Within r2SCAN meta-GGA, trigonal Li2ZnMo2N4 (space group No. 157) is found to have a volume of 9.9 Å³ per atom.
tetragonal Ag2HgTiS4 (space group No. 82) was studied in r2SCAN+rVV10, where its density equals 5.33 g/cm³, its energy above competing phases equals 53 meV/atom and its cohesive energy equals 3.66 eV/atom.
Within r2SCAN meta-GGA, Cs5GeP3 (space group P-62m) is found to have an energy of formation of -0.41 eV per atom.
Within r2SCAN meta-GGA, monoclinic Hg3SnF6 (space group No. 14) is found to have a theoretical Kane energy of the transition across the least direct gap of 3.33 eV.